DFT results

According to r²SCAN, substitutional Ca (Ca_Pd) in Pd (Fm3̄m) (1 in 27) has a DOS near EF (about ±0.4 eV) of 1.544 states/eV per atom.
According to GGA-PBEsol, a neutral interstitial C atom (Cᵢ) in Co₄Hf₃Ge₄ (Immm) (33-atom cell) has a DOS near EF (about ±0.4 eV) of 0.625 states/eV per atom.
According to GGA-PBEsol, a neutral Mg antisite on the Pd site (Mg_Pd) in AgPdPtMg (Pmmm) (32-atom cell) has a DOS near EF (about ±0.4 eV) of 0.349 states/eV per atom.
At the r2SCAN+D3(BJ)-ATM+SOC level, a Ti dopant on a Zr site (Ti_Zr) (15-fold site) in Zr₅Ge₃ (P6₃/mcm) (1 in 20) shows a DOS near EF (about ±0.4 eV) of 0.517 states/eV per atom.
At the GGA-PBEsol level, Hg substituting for Zn in Rh4NiZnIn2 (P4/mmm) (1 in 4) shows a DOS near EF (about ±0.4 eV) of 0.747 states/eV per atom, a spin polarisation near the Fermi level of -35.60 %, a total spin magnetic moment of the cell of 7.461 Bohr magnetons and a maximum local spin moment of 0.889 Bohr magnetons.
According to HSE, an Al dopant on a Pt site (Al_Pt) in PtLuAs (P6₃/mmc) (1 in 12) has a DOS near EF (about ±0.4 eV) of 0.200 states/eV per atom.
According to BEEF-vdW, Ca₂SrBa₉ (P4/mmm) has a DOS near EF (about ±0.4 eV) of 1.516 states/eV per atom.
According to LDA, a Hg dopant on a Cd site (Hg_Cd) in Cd₄Pt₂Ba (P4₂/mnm) (1 in 16) has a DOS near EF (about ±0.4 eV) of 0.365 states/eV per atom.
According to r2SCAN+SOC, Ti substituting for Ta in TaNb2Ru5 (Pbam) (1 in 4) has a DOS near EF (about ±0.4 eV) of 0.525 states/eV per atom.
According to r²SCAN, a neutral Ge vacancy defect (Vac_Ge) (9-fold site) in Sc₅Ge₃ (Fmmm) (32-atom cell) has a DOS near EF (about ±0.4 eV) of 1.000 states/eV per atom.
At the r²SCAN level, a neutral Mn antisite on the Co site (Mn_Co) (site 2 of 3) in Ga₆Co₅Mn (Immm) (24-atom cell) shows a DOS near EF (about ±0.4 eV) of 0.412 states/eV per atom, a spin polarisation near the Fermi level of -2.24 %, a total spin magnetic moment of the cell of 16.66 Bohr magnetons and a maximum local spin moment of 3.436 Bohr magnetons.
According to OFR2, a P dopant on a N site (P_N) (next to 6 Mo) in Mo₆Ti₂CN₃ (C2) (1 in 9) has a DOS near EF (about ±0.4 eV) of 0.506 states/eV per atom.
According to GGA-PBEsol, Ga₂In₂SeTe₃ (Cm) has a DOS near EF (about ±0.4 eV) of 0.400 states/eV per atom.
At the r2SCAN+D3(BJ)-ATM level, Zr₅P₂S₄ (R3̄m) shows a DOS near EF (about ±0.4 eV) of 0.351 states/eV per atom.
At the LDA level, Br substituting for Se in Hf4SnC2Se (P-6m2) (1 in 4) shows a DOS near EF (about ±0.4 eV) of 0.309 states/eV per atom.
At the rev-vdW-DF2 level, La₄GeTe₃ (Cmmm) shows a DOS near EF (about ±0.4 eV) of 0.418 states/eV per atom.
At the r²SCAN level, La8PtPd5 (I-4) shows a DOS near EF (about ±0.4 eV) of 0.953 states/eV per atom.
According to HSE, WNb₂HfC₄ (Cm) has a DOS near EF (about ±0.4 eV) of 0.266 states/eV per atom.
According to GGA-PBEsol, a Fe dopant on a Rh site (Fe_Rh) (14-fold site) in BiRh₄Mg₅ (P4/mmm) (1 in 16) has a DOS near EF (about ±0.4 eV) of 0.507 states/eV per atom, a spin polarisation near the Fermi level of -16.04 %, a total spin magnetic moment of the cell of 3.862 Bohr magnetons and a maximum local spin moment of 2.986 Bohr magnetons.
At the GGA-PBEsol level, SrIrGaO6 (P312) shows a DOS near EF (about ±0.4 eV) of 0.640 states/eV per atom.
At the HISS level, LaMgSi₂ (I4₁/amd) shows a DOS near EF (about ±0.4 eV) of 0.182 states/eV per atom.
At the WC level, neutral interstitial P (Pᵢ) in ZnY₈P₃Te₄ (R3̄m) (32-atom cell) shows a DOS near EF (about ±0.4 eV) of 0.424 states/eV per atom.
At the optB88-vdW level, neutral interstitial Te (Teᵢ) in TaZrSe₂Te₂ (P3̄m1) (24-atom cell) shows a DOS near EF (about ±0.4 eV) of 0.432 states/eV per atom.
According to GGA-PBEsol, Mo₅Nb₃CN₇ (Pm) has a DOS near EF (about ±0.4 eV) of 0.303 states/eV per atom.
At the r²SCAN level, Mn substituting for Co (next to 9 Co and 3 Cu) in Co3Ni2Cu3 (R3m) (8.33% Mn) shows a DOS near EF (about ±0.4 eV) of 0.793 states/eV per atom, a spin polarisation near the Fermi level of -59.20 %, a total spin magnetic moment of the cell of 27.91 Bohr magnetons and a maximum local spin moment of 3.465 Bohr magnetons.
According to r2SCAN+D3(BJ), neutral interstitial Rh (Rhᵢ) in Rh₄Mg₈Ca (C2/m) (26-atom cell) has a DOS near EF (about ±0.4 eV) of 0.491 states/eV per atom.
According to HSE, Zn₆CaSr₅ (C2/m) has a DOS near EF (about ±0.4 eV) of 0.620 states/eV per atom.
According to r2SCAN+D3(BJ)-ATM, a neutral Ru antisite on the Pt site (Ru_Pt) (next to 8 Pt and 4 Ru) in Pt₃Ru₄ (I4/mmm) (35-atom cell) has a DOS near EF (about ±0.4 eV) of 0.902 states/eV per atom.
According to r2SCAN+rVV10, a Ge dopant on a Cu site (Ge_Cu) in Cu3Au-type Cu₃Pd (1 in 24) has a DOS near EF (about ±0.4 eV) of 0.285 states/eV per atom.
According to N12, a neutral P vacancy defect (Vac_P) (next to 1 Pd and 3 Si) in PdSi₂P₃ (Imm2) (30-atom cell) (remark: doubtful: the average over energy may be far from the value at the Fermi level itself, and can even change the other way) has a DOS near EF (about ±0.4 eV) of 0.245 states/eV per atom.
According to r2SCAN+rVV10, GaNi₆Ta (P6̄m2) has a DOS near EF (about ±0.4 eV) of 0.584 states/eV per atom.
At the BEEF-vdW level, a neutral Pt vacancy (5-fold site) in BaPt2Ga2 (P4/nmm) (30-atom cell) shows a DOS near EF (about ±0.4 eV) of 0.523 states/eV per atom.